DFT results

Task: estimate the RPBE//r2SCAN+rVV10 result for the etch step (*Ge)3GeCl + H2O(g) + H2O(g) → (*Ge)3Ge(OH) + HCl(g) + H2O(g) (H2O replacing Cl, with a second H2O as the proton's relay) on slab of Ge(111) whose top-layer atoms are each capped with one Cl (in-plane cell area of 1.25 nm²) (remark: r2SCAN+rVV10 missed its lab check on barriers; a lower path may exist).
Answer: E_a (from the adsorbed state) 1.36 eV, TS energy relative to isolated reactants 1.31 eV, reverse activation energy relative to the adsorbed products 1.06 eV and overall activation energy (maximum energy rise from any state to any later state, desorption included) 1.36 eV

Task: estimate the HSE06 result for Co on the Ga site in gallium(III) nitride (GaN) (charge -1, spin 3/2, about C3v symmetry, nucleus: Ga with 4 N at 1.94 to 1.95 Å, 5.17 Å from the atom with the most spin) (remark: the isotropic part lacks core polarization).
Answer: principal value of A(⁶⁹Ga) closest to zero 0.34 MHz, ⁶⁹Ga A-tensor eigenvalue of intermediate magnitude 0.34 MHz and principal value of A(⁶⁹Ga) with the greatest magnitude 0.94 MHz

Task: estimate the rev-vdW-DF2//r2SCAN+rVV10 result for H2 adsorbed on amorphous SiO2 with 4.1 OH per nm², carrying the product of O-H* + RuCpEt(CO)2 → O-Ru(C5H5)(CO)2* + C2H6 (supercell area of 1.45 nm²) (remark: not checked against measurements; one patch of a glass that a learned potential made; the precursor's own reaction is doubtful; the slab has a lower form).
Answer: E_ads of the molecule (negative = bound) -0.09 eV

Task: estimate the rev-vdW-DF2 result for the reaction Ru(CH3C(CH2)CHC(CH2)CH2)* → Ru* + CH3C(CH2)CHC(CH2)CH2* on Ru(10-15) (remark: this method puts whole depositions too far uphill).
Answer: ΔE of reaction with adsorbates at infinite separation -0.14 eV

Q: What does HSE06 on r2SCAN geometries give for an In atom (bonded to 6 O; 3.96 Å from the defect) at an O vacancy (charge +2; the missing O was bonded to 3 In; nearest metals In at 2.3 Å, In at 2.6 Å, In at 2.7 Å, Ga at 2.8 Å and Ga at 3.1 Å) in non-crystalline InGaZnO₄ formed by cooling at 3 kelvin per picosecond (remark: such values missed their lab check, which had only other elements; a learned potential made the glass)?
A: The ¹¹⁵In nuclear quadrupole coupling constant (C_Q) is 302 MHz.

Task: estimate the DD-r2SCAN result for interstitial O in β-Ga2O3 (C2/m) (in its lowest form at each charge) (remark: not checked against measurements).
Answer: lowest eigenvalue of the elastic dipole tensor in charge state -2, with the Fermi level at the VBM (positive for lattice expansion) -2.7 eV, second-largest principal value of the elastic dipole tensor P_ij at q = -2 with the Fermi level at the valence band edge (positive sign for expansion) 18.5 eV and most positive principal value of the elastic dipole tensor for charge state -2, Fermi level pinned at the VBM (positive for an expansive defect) 23.5 eV

Task: estimate the PBEsol result for the band of the Si-H stretch of SiH2 bonded to two Si (the higher in wavenumber of 2 such; one mode per cell) at the reacting site before the step H* + H* → H2(g) (with one atom from each of two neighbouring top atoms that aren't dimerised (SiH-H and GeH-H); each site atom also has an outer H) on H:Si(001)-2×1 (simulation cell of 2.4 nm²) (remark: not checked against measurements).
Answer: infrared intensity per cell for polarization perpendicular to the surface 6.3 km/mol

Q: What does optB88-vdW//r2SCAN+rVV10 give for the reaction Hf(NMe2)4 → HfC8H24N4(H)* (in which the surface's O-H bond parts, with what it took from the surface in brackets; Hf(NMe2)4 = tetrakis(dimethylamido)hafnium) at a full inhibitor layer of trimethoxy(phenyl)silane (bound by SiPh(OMe)3 + H* → SiC8H11O2* + CH4O; 2.5 per nm²), less one molecule per cell, on non-crystalline HfO₂ with 6.7 surface OH groups per square nanometer (supercell area of 1.19 nm²) (remark: not checked against measurements; one patch of a glass that a learned potential made; the reference layer relaxed to a lower form)?
A: The E_TS relative to the separated reactants is -0.77 eV, the activation barrier relative to the adsorbed state is 0.48 eV and the inhibitor-induced shift in transition-state energy (inhibited minus uninhibited surface, each at its best site) is 1.51 eV.

Task: estimate the r2SCAN result for wurtzite GaN with Zn on 33.3% of the cation sites and Nb on 16.7% of the cation sites (stress-free, one quasi-random Ga24Zn16Nb8N48 cell, uniform polarization reversal through the layered hexagonal structure) (remark: not checked against measurements).
Answer: barrier height for polarization switching 221.3 meV per formula unit, relative energy of the reversed state (initial state = 0, dopants not redistributed) -5.9 meV per formula unit and half the switched polarization along c 121.1 μC/cm2

Task: estimate the PW6B95-D3(BJ)//ωB97X-D3(BJ) result for the gas-phase complex of MoO₂Br₂ with SiH₃OH prior to their reaction to form MoO(OSiH₃)(OH)Br₂ (singlet; second reactant: a molecular model of a lone silanol, in its smallest model; surface modeled: silica) (remark: not checked against measurements).
Answer: enthalpy relative to the separated reactants at 298 K -31.0 kJ/mol

Q: What does r2SCAN ΔSCF on r2SCAN+rVV10 geometries give for an N atom (in C5H9N2, which has no bond to the surface; bonded to 3 C; one of 2 alike) of reacted 1,3-dimethylimidazol-2-ylidene (turned into C5H9N2 (with H from the slab, with no bond to the surface)) on H-terminated Si₀.₅Ge₀.₅(100)-(2×1) (one H per dimer atom) (adsorption density 0.82 nm⁻²) (remark: not checked against measurements; one random arrangement of the alloy; other products may be lower; a charge-transfer final state, so the main line may lie higher)?
A: The core-level N 1s binding-energy shift (relative to N bonded to 3 C in gaseous IMe) is -0.90 eV and the final-state (screening) part of the N 1s shift (relative to N bonded to 3 C in gaseous IMe) is -2.20 eV.

Task: estimate the B3LYP-D4/C-PCM with 12 explicit outer waters result for the aqueous species Fe(NH₂OH)₂(H₂O)₄³⁺ (octahedral, sextet, ligand bound by 2 O on N, protonated at amine N ×2; ligand, in any protonation state: hydroxylamine).
Answer: mean bond length from Fe to the ligand's O on N 1.959 Å, mean iron–oxygen distance for inner-sphere water ligands 2.091 Å, number of hydrogen bonds donated to outer-sphere water molecules 12 and number of hydrogen bonds accepted from outer-sphere water molecules 3

Q: What does r2SCAN + T-matrix give for Hf on Be's site in wurtzite BeO (P63mc) (charge +2) (remark: not checked against measurements; the defect's scattering is probably a little low; a weak resonance can come from the cell's size; rough, as an atom is too loosely held to be harmonic)?
A: The phonon frequency at the scattering resonance is 2.9 THz.

Q: What does ωB97M-V//ωB97X-D3(BJ) give for the gas-phase dissociative electron attachment e⁻ + Hf(MeCp)(NMe2) → Hf(MeCp) + NMe2⁻ (remark: not checked against measurements; a ground state's spin is unsure; spin-contaminated)?
A: The 0 K thermochemical threshold energy is 3.39 eV.

Task: estimate the PBEsol result for the Ru solute atom at the (110) surface of molybdenum (Mo) (#229) (stepped (5 4 -1) surface without reconstruction, 11.5 Å terraces, steps parallel to [1-11], one first-layer Mo at the bottom of the step replaced by Ru every 8.1 Å along the step).
Answer: local magnetic moment on Ru 0.0 Bohr magnetons

Q: What does CCSD(T)//PBE0-D3(BJ) give for the gas-phase reaction TaF4(NEtMe) → TaF4 + NEtMe (remark: not checked against measurements)?
A: The BDE at 298 K is 368.0 kJ/mol.

Q: What does r2SCAN give for interstitial Rh in 4H-SiC (P63mc) (net spin 1 μB at charge +2 and 2 μB at charge +1) (remark: the spin is unsure; this method missed its lab check)?
A: The (2+/+) defect level above the top of the valence band is 0.77 eV and the (2+/+) defect level below the bottom of the conduction band is 1.84 eV.

Task: estimate the HSE06 result for a Si dangling bond (backed by two Si and one Ge) with added F near the interface of HfO2/SiO2 on Si0.75Ge0.25(001) strained to Si (0.5 Å into the Si0.75Ge0.25 from interface 1, the upper (001) face of Si0.75Ge0.25 against SiO2) (remark: one site in one model; the site was built around H, so may be tight; a lower structure may be missing; not checked against measurements).
Answer: binding energy (positive if bound) relative to interstitial F 6.5 Å into the Si0.75Ge0.25 (Fermi level at the VBM of Si0.75Ge0.25) 2.64 eV, binding energy (positive if bound) relative to interstitial F 6.5 Å into the Si0.75Ge0.25 (Fermi level at mid-gap of Si0.75Ge0.25) 3.09 eV and binding energy (positive if bound) relative to interstitial F 6.5 Å into the Si0.75Ge0.25 (Fermi level at the CBM of Si0.75Ge0.25) 2.64 eV

Task: estimate the ωB97M-V//r2SCAN+rVV10 result for the reaction O-H* + Ru(tmm)(CO)3 → O-Ru(CO)3(tmm·H)* (Ru(tmm)(CO)3 = tricarbonyl(trimethylenemethane)ruthenium) on amorphous WO3 with 4.1 OH per nm² (a model of tungsten's native oxide) (1.46 nm² cell) (remark: r2SCAN+rVV10 missed its lab check on barriers; one patch of a glass that a learned potential made).
Answer: activation barrier relative to the adsorbed state 0.92 eV and E_TS relative to the separated reactants 0.18 eV

Q: What does r2SCAN give for P42/nmc HfO₂ containing 6.25 cation% Y, 6.25 cation% Gd and compensating vacancies on 3.12% of O sites (relaxed lattice parameters and positions (zero stress), one Hf₂₈Y₂Gd₂O₆₂ SQS, no configurational averaging) (remark: the same calculation in r2SCAN+rVV10 missed its lab check; the tetragonal cell is distorted, and is tetragonal only on average)?
A: The average clamped static dielectric constant is 34.4, the lowest eigenvalue of the clamped static dielectric tensor is 30.1, the intermediate principal component of the static permittivity tensor (clamped) is 31.3 and the highest principal static relative permittivity at constant strain is 41.7.

Q: What does CCSD(T)//ωB97X-D3(BJ) give for IrHF⁺ formation from gas-phase IrHF₂ (e⁻ + IrHF₂ → IrHF⁺ + F + 2e⁻) (remark: not checked against measurements)?
A: The 0 K thermochemical threshold energy is 14.16 eV.

Q: What does transition-state theory on r2SCAN+rVV10 (no better than guessing on published processes) give for the initial uptake of methylsilane with no inhibitor on Si(110), with one H on each top Si atom versus amorphous SiO2 with 4.1 OH per nm² (precursor at 10 Pa) (remark: this method missed its lab check on sticking probabilities; first steps on ideal surfaces, not a film's selectivity; one patch of a glass that a learned potential made; the slab has a lower form; this approach missed its lab check on selectivity; uptake on H-terminated Si(110) may be too low)?
A: The log10 of the uptake rate on H-terminated Si(110) over that on SiO2 (400 °C) is -8.5, the log10 of the uptake rate on H-terminated Si(110) over that on SiO2 (500 °C) is -7.2 and the log10 of the uptake rate on H-terminated Si(110) over that on SiO2 (600 °C) is -6.2.

Q: What does HSE06 give for unsaturated Si bond on an Si atom bonded to one Ge, one O and one Si near the interface of HfO₂/SiO₂ on Si₀.₅Ge₀.₅(001) with the in-plane lattice constant of Si (0.7 Å into the Si0.5Ge0.5 from interface 1, the upper (001) face of Si0.5Ge0.5 against SiO2, total charge 0, reaction: Si• + H2O → Si-OH + H) (remark: one path at one site in one model; the molecule starts bonded to another atom; the released atom ends up bonded, not free; not checked against measurements)?
A: The energy change from the isolated neutral dangling bond and gaseous H₂O to the initial state is -1.46 eV.

Task: estimate the rev-vdW-DF2 result for the reaction Ni(iPr-dad)2(g) + 1/3 Si3H8(g) → NiSi(s) + 10/3 CH3CHCH2(g) + 2 CH3CN(g) + 2 HCN(g) + 10/3 H2(g) (iPr-dad: 1,4-diisopropyl-1,4-diazabutadiene) (remark: this method missed its lab check, putting depositions too far uphill).
Answer: reaction energy (electronic) 5.66 eV, reaction free energy at 200 °C with each gas at 1 bar -2.53 eV, reaction free energy at 300 °C with each gas at 1 bar -4.02 eV and reaction free energy at 400 °C with each gas at 1 bar -5.50 eV

Task: estimate the ωB97M-V/C-PCM//B3LYP-D4 with no outer waters result for the aqueous half-reaction [Au(OH)4]⁻ + 2 H⁺ + 2 e⁻ ⇌ [Au(OH)2]⁻ + 2 H2O (remark: the same calculation in ωB97M-V/SMD missed its lab check).
Answer: standard reduction potential vs. SHE 1.20 V

Task: estimate the rev-vdW-DF2 with spin-orbit coupling result for 3-layer MoSe₂ with AbA CaC AbA stacking (stacking read from the bottom up, capitals denote anions, doped in a symmetric double-gate geometry, carrier temperature 300 K, ions clamped, steps taken as upper minus lower vacuum after extrapolating each to halfway between the outermost atomic planes) (remark: the same calculation in r2SCAN+rVV10 missed its lab check).
Answer: electrostatic potential difference across the stack at a hole concentration of 3×10¹³ cm⁻² 0.0 mV, electrostatic potential difference across the stack at a hole concentration of 1×10¹³ cm⁻² 0.0 mV, electrostatic potential difference across the stack at a hole concentration of 0.3×10¹³ cm⁻² 0.0 mV, step in electrostatic potential with no mobile charge carriers 0.0 mV, potential step at an electron density of 0.3×10¹³ cm⁻² 0.0 mV and potential step at an electron density of 1×10¹³ cm⁻² 0.0 mV

Q: What does r2SCAN give for an In atom (neighbours O at 2.02, 2.07, 2.10, 2.29 and 2.37 Å; nearest metal Zn at 2.78 Å; 2.72 Å from the defect) at an O vacancy holding one H (charge 0; as H on metal; the missing O was bonded to 3 In; nearest metals In at 2.0 Å, In at 2.0 Å, In at 2.7 Å, In at 3.4 Å and In at 3.5 Å) in amorphous In-Zn oxide (In:Zn = 2:1) (remark: a learned potential made the glass; it may ionize in a larger cell; this form is never the stable one in HSE06)?
A: The spin-up minus spin-down s-electron count in the atomic PAW sphere is -0.002 electrons, the p-projected spin density integrated over the atomic PAW sphere is 0.002 electrons and the on-site d spin population (PAW sphere) is 0.005 electrons.

Task: estimate the r2SCAN with HSE06 band edges result for B on F's site in CaF2 (Fm-3m) (in the growth that favours it most, with chemical potentials relative to the elements of -0.58 eV for B and -6.36 eV for F) (remark: not checked against measurements).
Answer: energy of formation for net charge +2 with the electron chemical potential at the VBM -6.47 eV, energy of formation for net charge +1 with the electron chemical potential at the VBM -0.48 eV, energy of formation for net charge 0 with the electron chemical potential at the VBM 5.82 eV, energy of formation for net charge -1 with the electron chemical potential at the VBM 12.72 eV and energy of formation for net charge -2 with the electron chemical potential at the VBM 21.62 eV

Task: estimate the r2SCAN result for a Ga atom (bonded to 4 O; 3.87 Å from the defect) at an O vacancy (charge +2; the missing O was bonded to 1 In, 1 Ga and 1 Zn; nearest metals In at 2.2 Å, Ga at 2.5 Å, Zn at 2.7 Å, Zn at 3.0 Å and Ga at 3.8 Å) in a-In–Ga–Zn–O with cation ratio In:Ga:Zn = 1:3:2 (remark: such values missed their lab check; a learned potential made the glass; includes a lasting rearrangement of the glass).
Answer: C_Q(⁷¹Ga) -18.2 MHz and asymmetry η_Q of the quadrupole coupling tensor 0.38

Q: What does HSE06 give for Si at an interstitial site in aluminium arsenide (AlAs) (remark: a lower state may be missing; a charge may not be stable; this method missed its lab check)?
A: The acceptor ionization energy (0/-) is 2.00 eV and the (0/-) defect level below the bottom of the conduction band is 0.09 eV.

Q: What does rev-vdW-DF2 give for Cu_6 on clean InP(110) (lowest-lying isomer found, unreacted with the support) (remark: the same calculation in r2SCAN+rVV10 missed its lab check; may include a change of the surface itself; an atom lies within the surface; rests on an intact structure that is metastable against reacting with the surface)?
A: The energy per atom relative to the bulk metal is 0.73 eV, the E_b = (E_slab + n E_atom − E_cluster/slab)/n is 2.87 eV, the reaction energy for dissociation into adsorbed fragments of 4 and 2 atoms is -0.02 eV and the reaction energy for dissociation into adsorbed fragments of 3 and 3 atoms is 0.58 eV.

Task: estimate the DD-r2SCAN result for Hg on the Si site in β-trisilicon tetranitride (most stable configuration of each charge state) (remark: not checked against measurements).
Answer: relaxation volume for q = -1, E_F at the VBM 15.2 Å3 and V_rel (q = -1, E_F = CBM) 13.0 Å3